DFT results

Sc2Cu2P3 (No. 166)
functional: r2SCAN
√⟨v_F²⟩: 4.26 10⁵ m/s
plasma frequency along the a axis: 3.59 eV
ħω_p,b: 3.59 eV
plasma frequency for light polarized along c: 2.21 eV

BaPdGa (No. 198)
functional: r2SCAN, from the optical spectrum
conduction-electron plasma energy: 3.07 eV

Na5InS4 (No. 11)
functional: r2SCAN+rVV10
calculated density: 2.62 g cm⁻³
formation energy ΔEcp relative to the most competing phases: -15 meV/atom
cohesion energy: 3.29 eV atom⁻¹

TiVP (Pnma), (101) surface
functional: r2SCAN
specific surface energy: 2.42 J m-2